Within HSEsol, a freestanding sheet of InSSbTe2 (remark: doubtful) is found to have an IP of 5.78 eV.
A sheet of CuCl was studied in HSE06, where its IP equals 6.67 eV.
A freestanding sheet of ordered In0.75Ga0.25S was studied in HSE06@PBE (remark: doubtful), where its IP equals 6.92 eV.
A sheet of Sb4S3SeTe2 (+4% uniaxial strain along a shortest lattice vector, other dimensions held) was studied in SCAN (remark: doubtful), where its IP equals 5.47 eV.